Q: What does r2SCAN give for Rh2Hf7B11 [Pmmm]?
A: The surface energy of the lowest termination of the easiest face is 1.80 J/m², the work function of the lowest termination of the easiest face is 4.06 eV and the share of Rh in the easiest face as seen from above is 73 %.